Crystal & System & Theory & Remark & Result \\
\hline
elementary step CHCO* + * → CHC* + O* on Ru(10-15) & - & harmonic transition-state theory on optB88-vdW//rev-vdW-DF2 & the same calculation in rev-vdW-DF2 missed its lab check on barriers & lg(k_fwd/s⁻¹) at 200 °C 5.8; lg(k_fwd/s⁻¹) at 300 °C 7.0; lg(k_fwd/s⁻¹) at 400 °C 7.9; log10 of the reverse rate constant in s⁻¹ at 300 °C, per site at unit coverages -4.1 \\
HF* → F* + H* on F-precovered Mo(321) (10.8 F atoms/nm²) & slab cell with a surface area of 1.11 nm² & harmonic transition-state theory on rev-vdW-DF2 & this method missed its lab check on clean surfaces' barriers; the barrier may be too high, as the path starts above the reactants' lowest state & lg(k_fwd/s⁻¹) at 200 °C 6.9; lg(k_fwd/s⁻¹) at 300 °C 7.8; lg(k_fwd/s⁻¹) at 400 °C 8.5; log10 of the reverse rate constant in s⁻¹ at 300 °C, per site at unit coverages 2.5; log10 of the unblocked reaction probability per gas-surface encounter at 300 °C (no blocking by the layer) -4.7 \\